LaAgO3 in Ama2 (on the lattice of LaCuO3) was studied in HSE, where its lowest zone-centre optic mode frequency (negative when imaginary) equals 108.8 1/cm.
Within r2SCAN+D3(BJ), ordered Hf₀.₅Ti₀.₅O₃ in #6 is found to have a mean atomic volume of 10.7 Å³/atom.
Ag2In2SeS3 in C2 (+1.5% biaxial strain in the (001) plane, other dimensions held) was studied in r²SCAN, where its strain energy per atom equals 4.180 meV per atom and its average in-plane stress (tensile positive) equals 1.704 GPa.
F₂IK in #194 (-1.5% biaxial strain in the (10-10) plane) was studied in HSEsol, where its computed direct gap Eg,dir equals 2.909 eV, its strain energy per atom equals 1.143 meV per atom and its average in-plane stress (tensile positive) equals -0.486 GPa.
HfS₈V₂W in #25 (on the lattice of V2TiWS8) was studied in rVV10, where its density of electronic states g(E) within roughly 0.4 eV on either side of the Fermi level equals 0.468 states/eV per atom, its spin polarization ratio near the Fermi energy equals 18.61 % and its max. atomic spin moment ms equals 0.809 μB.
Within HSE, GeMg₂O₄ in #74 (-1% uniaxial strain along [001]) is found to have a computed band gap of 4.97 eV. As measured, GeMg2O4 (spinel, Fd-3m) has an optical gap of 5.1 eV (film, spectroscopic ellipsometry).
Within RS-DDH, CaO₄W in #88 (+0.75% biaxial strain in the (001) plane) is found to have a computed band gap of 6.71 eV.
Within r²SCAN, CaAuCuSi2 in I-4m2 is found to have a density of 6.791 g cm⁻³, an average distance from each atom to its closest neighbor of 2.557 Å, an a of 4.157 Å, a unit cell dimension c of 10.10 Å and a mean distance between the gold site and the 4 closest atoms of 2.484 Å.